Computed values

KGaO2 (potassium metagallate) (Pbca) by r2SCAN => shortest Ga–O distance 1.84 Å, shortest K–O distance 2.62 Å
C9H19Br2N3O5Pt (P-1) by r²SCAN+rVV10 => mean atomic volume 10 Å3/atom
RbLaS2 (R-3m) by r²SCAN+rVV10 => ΔE(VB1–VB2) 0.00 eV
MgCO3·3H2O (P21/c) by r²SCAN+rVV10 => elastic shear modulus 16.0 GPa, modulus of elasticity in tension 42.7 GPa, Poisson's ratio 0.33, density 1.92 g/cm³, modulus of hydrostatic compression 39.1 GPa, universal anisotropy index (5G_V/G_R + K_V/K_R − 6) 0.97 [experimental value: density = 1.837 g/cm³ (nesquehonite, X-ray density)]
intermetallic Au2In (Cmc21) by r2SCAN => enthalpy of formation -0.2 eV atom⁻¹
intermetallic Ca8CuIn2 (C2/m) by r2SCAN (remark: metallic, and in good metals electrons carry most of the heat) => K/G 1.73, longitudinal speed of sound 4.03 km/s, transverse elastic wave velocity v_t 2.31 km/s, Debye sound velocity v_D 2.56 km/s, θ_D 239 K, minimal lattice thermal conductivity (k_min) 0.47 W/(m K)
Zr3InCN (P-3m1) by r2SCAN => elastic shear modulus 95.7 GPa, modulus of elasticity in tension 238 GPa, Poisson's ratio 0.24, density 7.11 g/cm³, modulus of hydrostatic compression 155 GPa, universal anisotropy index (5G_V/G_R + K_V/K_R − 6) 0.08
SrY2Ag2Al7 (R-3m) by r2SCAN => Bader volume averaged over Sr sites 18.5 Å3, Bader volume averaged over Y sites 17.2 Å3, Bader volume averaged over Ag sites 24.8 Å3, Bader volume averaged over Al sites 19.8 Å3
intermetallic Ru2VGa (P4/mmm) by r2SCAN (remark: metallic, and in good metals electrons carry most of the heat) => K/G 2.14, longitudinal speed of sound 6.39 km/s, transverse elastic wave velocity v_t 3.43 km/s, Debye sound velocity v_D 3.83 km/s, θ_D 480 K, minimal lattice thermal conductivity (k_min) 1.3 W/(m K)
BaAg2In2 (C2/c) by r2SCAN => worst-axis ρ_0λ 22.2 ×10⁻¹⁶ Ω m²
lanthanum rhodium platinum phosphide (La2RhPt7P) (Amm2) by r2SCAN => electron occupation of the 5d subshell per lanthanum atom 2.0, DOS-weighted average of E − E_F over occupied La 5d states -3.23 eV, electron occupation of the 4f subshell per lanthanum atom 0.2, DOS-weighted average of E − E_F over occupied La 4f states -2.16 eV, electron occupation of the 4d subshell per rhodium atom 8.4, DOS-weighted average of E − E_F over occupied Rh 4d states -2.32 eV
intermetallic Y3Pt12Sn (P4/mmm) by r2SCAN => spectral reflectance R(λ) at 450 nm 65 %, spectral reflectance R(λ) at 550 nm 57 %, spectral reflectance R(λ) at 633 nm 52 %, spectral reflectance R(λ) at 650 nm 52 %
intermetallic Hf2VPd (P4/mmm) by r2SCAN => Hf 5d partial density of states at the Fermi level per eV per Hf atom 0.84, V 3d partial density of states at the Fermi level per eV per V atom 0.86, Pd 4d partial density of states at the Fermi level per eV per Pd atom 0.25
intermetallic YHf3Ru4 (R-3m) by r2SCAN => density of electronic states at ε_F 0.24 per eV per atom
La2Rh3IrGe4 (P-4m2) by r2SCAN => ε″ (interband, 0.5 eV) 54, ε″ (interband, 0.75 eV) 47, ε″ (interband, 1 eV) 43, ε″ (interband, 1.25 eV) 28, ε″ (interband, 1.5 eV) 18, ε″ (interband, 2 eV) 13
silver zirconium bromide (AgZrBr6) (C2/m) by r²SCAN+rVV10 shifted to the HSE06 gap => n_∞ 2.75, electronic part of the relative permittivity (ε_el) 7.58, index of refraction n for 589 nm light 2.24, optical anisotropy Δn in the long-wavelength limit 1.079, birefringence Δn at 589 nm 0.071, direct absorption onset at α = 1 μm⁻¹ 1.01 eV
calcium ruthenium zinc boride (CaRu2Zn2B) (P4/mmm) by r2SCAN => shortest Ru–B distance 2.09 Å, Zn–Zn nearest-neighbor distance 2.52 Å, shortest Ca–B distance 2.70 Å
ICl5 (iodine pentachloride) (Pm) by r²SCAN+rVV10 => DOS at E_F with SOC 0.33 per eV per atom
intermetallic Sc5RhZn4 (P4/mmm) by r2SCAN => density of electronic states at ε_F 0.70 per eV per atom
potassium silver niobium sulfide (K2AgNbS4) (Fddd) by r²SCAN+rVV10 => barycentre of the filled part of the S 3p band referenced to the valence band edge E_v -2.43 eV
zinc indium antimonide (Zn3InSb3) (R-3) by r²SCAN+rVV10 => spectral reflectance R(λ) at 450 nm 55 %, spectral reflectance R(λ) at 550 nm 49 %, spectral reflectance R(λ) at 633 nm 46 %, spectral reflectance R(λ) at 650 nm 46 %
intermetallic V5Ni (Cmmm) by r2SCAN => shortest V–Ni distance 2.54 Å, V–V nearest-neighbor distance 2.54 Å
AgCd2(BO3)2 (P-1) by r²SCAN shifted to the HSE06 gap => 589 nm refractive index along an indicatrix axis inclined at 24° to b 2.08, refractive index for 589 nm light polarised at an angle of 49° to the a-axis 2.80, refractive index at 589 nm at 33° to the c axis 3.50
intermetallic LaAgAl (P-62m) by r2SCAN => ε″ (interband, 0.5 eV) 57, ε″ (interband, 0.75 eV) 43, ε″ (interband, 1 eV) 43, ε″ (interband, 1.25 eV) 33, ε″ (interband, 1.5 eV) 28, ε″ (interband, 2 eV) 22